| Compound | Symmetry | System | Method | Remark | Nearest-neighbour distance of Mo in the bulk, charge state 0 [Å] | q_Löwdin(Mo), bulk, defect charge 0 [e] | Relaxation volume Ω$_{rel}$ in the bulk for charge state 0 [Å³] |
|---|---|---|---|---|---|---|---|
| Si | Fd$\bar{3}$m | molybdenum interstitial at the Lomer edge dislocation, Burgers vector 1/2⟨110⟩, line along ⟨110⟩, glide plane (001), core structure: 5/7 ring, one defect per 15.4 Å of line | r2SCAN | the crystal between the cell's cores is strongly sheared | 2.44 | 0.10 | 3.0 |